First-principles data

With mBEEF, we obtain for Zr$_{3}$TiSe$_{2}$Te$_{6}$ in P2/m, monoclinic (remark: doubtful: it includes the strain energy of another functional's geometry) a formation energy of -1.02 eV/atom. With vdW-DF-C09, we obtain for Au3NbS2Se2 in Cmm2 a hole mass (harmonic mean over directions) of 0.548 m_e.